Computed values

## Mg-Pd-Cu compound MgPd3Cu2 (space group P-3m1), +4.5% biaxial strain in the (10-10) plane, other dimensions held
r²SCAN results
⟨d_NN⟩: 2.624 Å
min. Cu–1NN distance: 2.614 Å
distance from Cu to its farthest first-shell neighbor: 2.814 Å

## La2NiGa10 (space group I4/mmm), +3% biaxial strain in the (100) plane, other dimensions held
r²SCAN results
⟨d_NN⟩: 2.651 Å
min. Ni–1NN distance: 2.522 Å
distance from Ni to its farthest first-shell neighbor: 2.570 Å

## LaTaN2O (space group Fmmm), +3% uniaxial strain along [100], other dimensions held
r²SCAN results
⟨d_NN⟩: 2.168 Å
min. O–1NN distance: 2.092 Å
distance from O to its farthest first-shell neighbor: 2.092 Å

## lanthanum scandium oxide (space group Imma), on the lattice of LaYO3
r²SCAN results
⟨d_NN⟩: 2.255 Å
average distance from the Sc site to its 6 nearest neighbors: 2.219 Å

## Ni-Ag-In compound Ni3AgIn4 (space group Im-3m), +1.5% shear strain between [001] and [110]
r²SCAN results
⟨d_NN⟩: 2.747 Å
min. Ag–1NN distance: 2.747 Å
distance from Ag to its farthest first-shell neighbor: 2.786 Å

## Mg-Ti-Rh-Zn compound MgTiRh4Zn2 (space group P4/mmm), +1.2% shear strain between [100] and [001]
r²SCAN results
⟨d_NN⟩: 2.597 Å
min. Ti–1NN distance: 2.588 Å
distance from Ti to its farthest first-shell neighbor: 2.621 Å

## mercury tungsten nitride (Hg3WN4) (space group I-42m), +2% uniaxial strain along [001], other dimensions held
r²SCAN results
⟨d_NN⟩: 2.053 Å
min. N–1NN distance: 1.886 Å

## Zr3Ni3Al2Ga (space group Amm2), on the lattice of Zr3Pt3Al2Ga
PBEsol results
⟨d_NN⟩: 2.652 Å
average distance from the Ni site to its 9 nearest neighbors: 2.729 Å

## barium ruthenium nitride (BaRuN3) (space group Cmcm), on the lattice of CaRuN3
r²SCAN results
⟨d_NN⟩: 1.729 Å
average distance from the Ba site to its 2 nearest neighbors: 2.532 Å

## SSe5Sn5Te4 (space group P3m1), +2% biaxial strain in the (0001) plane, other dimensions held
r2SCAN+D3(BJ) results
⟨d_NN⟩: 2.808 Å
min. Te–1NN distance: 2.910 Å
distance from Te to its farthest first-shell neighbor: 2.927 Å

## Pu-Al compound PuAl3 (space group Pm-3m), +4.5% biaxial strain in the (001) plane, other dimensions held
PBEsol results
⟨d_NN⟩: 3.043 Å
min. Al–1NN distance: 3.043 Å
distance from Al to its farthest first-shell neighbor: 3.109 Å

## calcium tantalum oxide (Ca3TaO6) (space group C2/m), +4.5% biaxial strain in the (100) plane, other dimensions held
r²SCAN results
⟨d_NN⟩: 2.138 Å
min. Ca–1NN distance: 2.418 Å
distance from Ca to its farthest first-shell neighbor: 2.457 Å

## Mg2Ti2Ir2InAl (space group P-4m2), +1% biaxial strain in the (001) plane, other dimensions held
HSE06 results
⟨d_NN⟩: 2.718 Å
min. Ti–1NN distance: 2.689 Å
distance from Ti to its farthest first-shell neighbor: 3.179 Å

## Ir2CoPt (space group P4mm), spins up-up-down-down
PBEsol results
⟨d_NN⟩: 2.610 Å

## cesium indium vanadium chloride (CsInVCl6) (space group P312), spins up-up-down-down
PBEsol results
⟨d_NN⟩: 2.552 Å

## CaSb2O4 (space group I4/mmm), on the lattice of CaIn2O4
r²SCAN results
⟨d_NN⟩: 2.083 Å
average distance from the Sb site to its 6 nearest neighbors: 2.354 Å

## Nb3FeCu (space group Fmmm), -2.25% biaxial strain in the (001) plane, other dimensions held
r²SCAN results
⟨d_NN⟩: 2.435 Å
min. Nb–1NN distance: 2.472 Å
distance from Nb to its farthest first-shell neighbor: 3.215 Å

## Mg-Ti-Ni compound MgTiNi4 (space group F-43m), on the lattice of MgZrNi4
r²SCAN results
⟨d_NN⟩: 2.541 Å
average distance from the Ti site to its 16 nearest neighbors: 2.852 Å

## Mn-Co-Zn compound MnCoZn4 (space group Immm), on the lattice of MnRuZn4
r²SCAN results
⟨d_NN⟩: 2.512 Å
average distance from the Co site to its 14 nearest neighbors: 2.760 Å

## rubidium zinc bromide (RbZn2Br5) (space group C2), on the lattice of RbZn2I5
HSE06 results
⟨d_NN⟩: 2.539 Å
average first-shell bond length around the Br site: 2.452 Å

## Mo3S6Se2W (space group Imm2), +1.8% shear strain between [001] and [100]
r2SCAN+D3(BJ) results
⟨d_NN⟩: 2.415 Å
min. S–1NN distance: 2.387 Å
distance from S to its farthest first-shell neighbor: 2.416 Å

## Co-Cu-Al compound Co5CuAl4 (space group P4/mmm), on the lattice of Ir5CuAl4
PBEsol results
⟨d_NN⟩: 2.570 Å
average first-shell bond length around the Co site: 2.674 Å

## Ba-Al compound Ba4Al (space group I4/m), on the lattice of Ba4Ga
r²SCAN results
⟨d_NN⟩: 3.507 Å
average distance from the Al site to its 8 nearest neighbors: 3.507 Å

## Os-Rh compound Os4Rh5 (space group I4/mmm), on the lattice of Os4Pt5
r²SCAN results
⟨d_NN⟩: 2.671 Å
average distance from the Rh site to its 12 nearest neighbors: 2.771 Å

## La-Ni compound La2Ni3 (space group Cmce), +2% uniaxial strain along [001], other dimensions held
r²SCAN results
⟨d_NN⟩: 2.660 Å
min. Ni–1NN distance: 2.482 Å
distance from Ni to its farthest first-shell neighbor: 2.521 Å

## palladium cadmium antimonide (Pd6CdSb) (space group P4/mmm), on the lattice of Pd6InSb
r²SCAN results
⟨d_NN⟩: 2.821 Å
average distance from the Cd site to its 12 nearest neighbors: 2.843 Å

## Al2BrI (space group C2/m), on the lattice of Ga2IBr
rev-vdW-DF2 results
⟨d_NN⟩: 2.580 Å
average first-shell bond length around the Al site: 2.523 Å

## hafnium zirconium titanium oxide (HfZrTi2O8) (space group Cm), -2.4% biaxial strain in the (001) plane, other dimensions held
r²SCAN results
⟨d_NN⟩: 1.938 Å
min. Zr–1NN distance: 1.991 Å
distance from Zr to its farthest first-shell neighbor: 2.121 Å

## Sc-Au-Ag compound Sc2Au2Ag3 (space group C2/m), on the lattice of Sc2Au2Zn3
r²SCAN results
⟨d_NN⟩: 2.621 Å
average first-shell bond length around the Ag site: 2.678 Å

## gallium titanium tin nitride (Ga3TiSn2N2) (space group P3m1), on the lattice of Sc3TiSn2N2
r²SCAN results
⟨d_NN⟩: 2.394 Å
average distance from the Ga site to its 3 nearest neighbors: 2.441 Å

## Co-Ni compound CoNi4 (space group I4/m), +1.5% shear strain between [110] and [001]
PBEsol results
⟨d_NN⟩: 2.425 Å
min. Co–1NN distance: 2.428 Å
distance from Co to its farthest first-shell neighbor: 2.461 Å

## GeO4Ti (space group I4_1/amd)
PBEsol results
remark: doubtful
⟨d_NN⟩: 1.783 Å